solid In2(mmp)2(Me)4, molecular solid, P21/c, 2 f.u. per primitive cell | rev-vdW-DF2 | frequency of the lowest optical mode at the Γ point: 28 cm⁻¹
solid Ga(C5H7O3)3 (C5H7O3 has SMILES COC(=O)C=C(C)[O-]), molecular crystal, space group P-1, Z = 2 in the primitive cell, hypothetical structure based on the Al analogue | rev-vdW-DF2 | frequency of the lowest optical mode at the Γ point: 27 cm⁻¹
solid C15H30N3S6Sb (SMILES CCN(CC)C(=S)[S][Sb]([S]C(=S)N(CC)CC)[S]C(=S)N(CC)CC), molecular crystal in P21/c with Z = 4 in the primitive cell, ordered approximant of a disordered structure | rev-vdW-DF2 | frequency of the lowest optical mode at the Γ point: 19 cm⁻¹